Simulation summary

| compound | case | theory | remark | result |
|---|---|---|---|---|
| O-atom loss on electron ionization of gaseous ZrOCl2 (products: ZrCl2⁺ + O + 2 e⁻) | - | r2SCAN-D4//ωB97X-D3(BJ) | not checked against measurements | thermochemical reaction threshold ΔE(0 K) 14.76 eV |
| a-InGaZnO4 (low density, 4.75 g/cc) | metal with a share of the trapped electrons at interstitial H (charge -1; with two electrons trapped on metals) | LAK ΔSCF on r2SCAN geometries | not checked against measurements; a learned potential made the glass; without the cell's charged background, about 0.2 eV higher per unit of positive charge; most sites may ionize in a larger cell; some sites include a lasting rearrangement of the glass; most sites are probably less stable than at charge +1 | mean Zn 2p core-level binding-energy shift over 7 Zn sites (relative to the Zn mean in the defect-free film) -0.19 eV; lowest Zn 2p chemical shift from the mean zinc binding energy in the defect-free film (7 sites where the atom is zinc) -0.44 eV; Zn 2p core-level binding energy shift relative to the Zn average in the defect-free film (maximum over 7 sites where the atom is Zn) 0.18 eV |
| monoclinic ZrO2(010) between TiN(001) electrodes with 5.5 more O per nm² | N atom (bonded to 5 Ti at 2.01 to 2.40 Å and 1 La at 3.01 Å; bonded to the added La; in the electrode's outer plane) at La on Zr's site (2.8 Å into the monoclinic ZrO2(010) from the electrode's outer plane) in a stack | LAK ΔSCF on r2SCAN geometries | atoms' shifts narrowly missed their lab check; one small model of the interface; includes a wider rearrangement of the stack | E_B(N 1s, with defect) − E_B(N 1s, same atom without defect) 0.01 eV |
| alpha-alumina | C substitutional on O, q = +2, point group C1 | RPBE at r2SCAN's lattice | - | average distance between the defect C atom and 2 neighboring O atoms 1.572 angstrom |